Crystal; Case; Theory; Remark; Mean differential reaction energy over the range from zero to this coverage [eV]
Ge(100) 2×1 with both atoms of every dimer bearing one H, and Br in place of 6.3 H per nm²; reaction H(surface) + 1/2 Br2(g) → Br(surface) + 1/2 H2(g), periodic surface cell, 1.28 nm² in area; HSE06//r2SCAN+rVV10; r2SCAN+rVV10 missed its lab check on metals; -1.12
initially bare Ru(10-10), after adsorbing 17.4 H per nm²; reaction H(g) → H(surface), 0.92 nm² cell; r2SCAN+rVV10; "this method missed its lab check; r2SCAN+rVV10's magnetism here may be an artefact"; -2.90